2H-AlCuO$_{2}$, In$_{\mathrm{Cu}}$, 1 in every 8 substituted / PET-OMat-S (machine-learned potential) / substitution energy: 0.98 eV